{"compound": "bare Ge(111)-(2×2) surface with adatoms", "system": "reaction H2S(g) → SH* + H* (dissociative adsorption; SH goes to the Ge adatom and H to the Ge rest atom) at an adatom and the nearest rest atom (bare Ge and bare Ge), 1.66 nm² supercell", "method": "transition-state theory on HSE06-D3(BJ)//r2SCAN+rVV10", "remark": "r2SCAN+rVV10 missed its lab check on barriers", "log10 of the rate in s⁻¹ per unoccupied site for gas-phase reactant at 1 Torr crossing the barrier at 300 °C": 3.2, "log10 of the rate in s⁻¹ per unoccupied site for gas-phase reactant at 1 Torr crossing the barrier at 400 °C": 3.0, "log10 of the rate in s⁻¹ per unoccupied site for gas-phase reactant at 1 Torr crossing the barrier at 500 °C": 2.9, "log10(k/s⁻¹) from the adsorbed state at 300 °C": 8.9, "log10(k/s⁻¹) from the adsorbed state at 400 °C": 9.1, "log10(k/s⁻¹) from the adsorbed state at 500 °C": 9.3}
{"compound": "α-cristobalite SiO2(101) surface with 4.9 single silanol groups/nm²", "system": "reaction O-H* + BH3 → O-BH2* + H2 (first ligand exchange), cell area 1.63 nm²", "method": "transition-state theory on rev-vdW-DF2//r2SCAN+rVV10", "remark": "r2SCAN+rVV10 missed its lab check on barriers", "log10 of the gas-surface reaction rate per available site (s⁻¹) at a reactant partial pressure of 1 Torr and 100 °C": 1.5, "log10 of the gas-surface reaction rate per available site (s⁻¹) at a reactant partial pressure of 1 Torr and 200 °C": 1.4, "log10 of the gas-surface reaction rate per available site (s⁻¹) at a reactant partial pressure of 1 Torr and 300 °C": 1.3, "log10 of the gas-surface reaction rate per available site (s⁻¹) at a reactant partial pressure of 1 Torr and 400 °C": 1.2, "log10(k/s⁻¹) from the adsorbed state at 100 °C": 2.2, "log10(k/s⁻¹) from the adsorbed state at 200 °C": 4.2}